r2SCAN meta-GGA gives CaPtGa (Pnma) a modulus of elasticity in shear of 25 GPa and a tensile modulus of 70 GPa.
r2SCAN+rVV10 predicts that GaKGeAs₂ (R3m, rhombohedral) has a modulus of elasticity in shear of 30 GPa and a tensile modulus of 74 GPa.
DFT (PBEsol) gives Sc7MoN8 (P4/mmm) a modulus of elasticity in shear of 178 GPa and a tensile modulus of 425 GPa.
r2SCAN+rVV10 predicts that AlTlSe₂ (I4/mcm, tetragonal) has a modulus of elasticity in shear of 17 GPa and a tensile modulus of 43 GPa.
r2SCAN+U gives Cu3ScGa2O6 (P-3m1) a modulus of elasticity in shear of 54 GPa and a tensile modulus of 147 GPa.
r2SCAN+rVV10 gives VTl₅O₅ (P1, triclinic) (without spin polarization) a modulus of elasticity in shear of 11.5 GPa and a tensile modulus of 30.3 GPa.
r2SCAN meta-GGA predicts that AlRu₄Ge₃ (P4/mmm, tetragonal) has a modulus of elasticity in shear of 65 GPa and a tensile modulus of 179 GPa.
r2SCAN meta-GGA predicts that Al₆Mg₅O₁₄ (P1̄, triclinic) has a modulus of elasticity in shear of 114 GPa and a tensile modulus of 285 GPa.
r2SCAN+rVV10 predicts that CuAsTeSe (Pnma, orthorhombic) has a modulus of elasticity in shear of 23 GPa and a tensile modulus of 58 GPa.
r2SCAN+U predicts that RhCr₃AlO₁₂ (R3̄, rhombohedral) has a modulus of elasticity in shear of 34 GPa and a tensile modulus of 78 GPa.
r2SCAN meta-GGA predicts that TaSc₄N₅ (Immm, orthorhombic) has a modulus of elasticity in shear of 184 GPa and a tensile modulus of 440 GPa.
r2SCAN meta-GGA predicts that delafossite CuLaO₂ (R3̄m, rhombohedral) has a modulus of elasticity in shear of 27 GPa and a tensile modulus of 75 GPa.